First-principles data

At the rev-vdW-DF2 level, ordered GeS₀.₂₅Se₀.₅Te₀.₂₅ (No. 6) (Pm order with 44% unlike pairs) shows an energy relative to the Pm ordering with 22% unlike pairs of 1.390 meV per atom.